First-principles data

Calculations on BiTa3O9 (P21/m) with r2SCANh yield an atomic volume of 12.8 Å³/atom.
With r²SCAN, we obtain for ordered Mg0.75Zn0.25O (Pmn2_1, No. 31) an atomic volume of 11.8 Å³/atom.